First-principles data

formula & system & functional & result \\
\hline
PbAt2 & freestanding sheet, two layers, turned 180°, At over Pb & r2SCAN+rVV10 & computed smallest direct gap 2.254 eV \\
SiS2 & sheet, two layers, turned 180°, S over a deeper S & HSE06+D3 & computed smallest direct gap 2.921 eV; binding energy of the two layers 0.232 J/m² \\
GaTeSiAs & sheet, two layers, turned 180°, Te over Si & BEEF-vdW & computed smallest direct gap 0.876 eV \\
nickel(IV) oxide (NiO2) & freestanding sheet, two layers, parallel, O over a deeper O & HISS & computed smallest direct gap 3.667 eV \\